DFT results

According to evGW0@r2SCAN, AlCsH2 [Cmcm, #63] has a calculated smallest direct gap of 2.059 eV.
At the r2SCAN+rVV10 level, S4SnTi [P3m1, #156] shows a calculated smallest direct gap of 0.799 eV.
According to HISS, CaGeMg [P6_3/mmc, #194] (on the lattice of CaZnGe) (remark: doubtful) has a calculated smallest direct gap of 0.720 eV.
According to r2SCAN+SOC, Ag2CaSSe3Si [Cm, #8] has a calculated smallest direct gap of 1.933 eV.
At the r2SCAN+D4 level, Ag2Na2S4Th [C2/m, #12] shows a calculated smallest direct gap of 2.040 eV.
At the MGGAC level, BiNbO5 [P4/n, #85] shows a calculated smallest direct gap of 1.474 eV.
According to AM05, zinc silicon nitride [P3m1, #156] (at 3 GPa) has a calculated smallest direct gap of 0.883 eV.
At the HSE06 hybrid DFT level, Au2HgSSe3Si [Cm, #8] shows a calculated smallest direct gap of 1.619 eV.